formula & system & theory & remark & result \\
\hline
amorphous Al2O3 with 7.2 F per nm² & O atom (bonded to H and C, and to Al of the surface) of intact adsorbed iPrOH, coverage 0.90 per nm² & PBEsol ΔSCF on r2SCAN+rVV10 geometries & its lab check passed, but had no case like this; one small patch, and a learned potential made the glass; the surface is metastable, as it has a lower form & oxygen 1s ionisation energy referred to the adsorbate-free surface's vacuum level after calibration against a single measured line 540.75 eV; O 1s binding energy shift relative to the substrate peak 3.01 eV \\
amorphous HfO2 surface with OH at an areal density of 6.7 nm⁻² & surface O atom (bonded to Hf, and to Ti of the adsorbate; 0.2 Å above the adsorbate-free surface's top heavy atom) beside intact adsorbed TiCl4, adsorbed at a surface density of 0.84 × 10¹⁴ per cm² & HSE06 ΔSCF on r2SCAN+rVV10 geometries & its lab check passed, but had no case like this; one small patch, and a learned potential made the glass; a bond of the surface opens & oxygen 1s ionisation energy referred to the adsorbate-free surface's vacuum level after calibration against a single measured line 534.77 eV; O 1s binding energy shift relative to the substrate peak 0.42 eV \\
amorphous SiO2 after drying, with 1.4 free OH/nm² and exposed, strained Si centers & surface O atom (bonded to Si, and to Al of the adsorbate; 0.9 Å below the adsorbate-free surface's top heavy atom) beside reacted AlEt3 (split into C4H10Al (on O) and C2H5 (on Si)), adsorbed at a surface density of 0.69 × 10¹⁴ per cm² & HSE06 ΔSCF on r2SCAN+rVV10 geometries & its lab check passed, but had no case like this; one small patch, and a learned potential made the glass; the surface is metastable, as it has a lower form; other products may be lower & oxygen 1s ionisation energy referred to the adsorbate-free surface's vacuum level after calibration against a single measured line 536.85 eV; O 1s binding energy shift relative to the substrate peak -1.31 eV \\
Ir(111)-(2×2) with 0.25 ML of O in fcc sites & surface O atom (bonded to 2 Ir, and to Ru of the adsorbate; 0.4 Å above the adsorbate-free surface's top heavy atom) beside the adsorbed product of the step RuCp2 → Ru(C5H5)* + C5H5*, adsorbed at a surface density of 0.98 × 10¹⁴ per cm² & RPBE ΔSCF on r2SCAN+rVV10 geometries & its lab check passed, but had no case like this; the product may have lower forms & O 1s BE (vs. E_F, one-point calibration to experiment) 529.95 eV \\
monoclinic ZrO2(010) between TiN(001) electrodes & O atom (bonded to 2 Zr at 1.96 to 2.24 Å and 1 Ti at 1.98 Å; 2.0 Å into the monoclinic ZrO2(010) from the electrode's outer plane) in a stack & PBEsol ΔSCF on r2SCAN geometries & atoms' shifts narrowly missed their lab check; one small model of the interface; the stack has a lower, rebuilt form; the stack's own moments are left out; the oxide's binding energies are probably too high & O 1s BE (vs. E_F, calibrated to one measured line) 530.49 eV \\
0.25 ML O(hcp)/Ru(0001)-(2×2) & O atom (bonded to C, and to Ru of the surface) of intact adsorbed tBuCOOH, adsorbed at a surface density of 0.99 × 10¹⁴ per cm² & PBEsol ΔSCF on r2SCAN+rVV10 geometries & its lab check passed, but had no case like this & O 1s BE (vs. E_F, one-point calibration to experiment) 532.08 eV \\
clean monoclinic ZrO2(-111) slab & surface O atom (bonded to H and 2 Zr; 0.1 Å above the adsorbate-free surface's top heavy atom) beside reacted hexafluoroacetylacetone (enol) (split into C5HF6O2 (on Zr) and H (on O)), adsorbed at a surface density of 0.75 × 10¹⁴ per cm² & r2SCAN ΔSCF on r2SCAN+rVV10 geometries & its lab check passed, but had no case like this; other products may be lower & oxygen 1s ionisation energy referred to the adsorbate-free surface's vacuum level after calibration against a single measured line 536.68 eV; O 1s binding energy shift relative to the substrate peak 1.53 eV; initial-state contribution to the O 1s core-level shift relative to the substrate peak 0.40 eV; core-hole screening contribution to the O 1s BE shift relative to the substrate signal 1.13 eV \\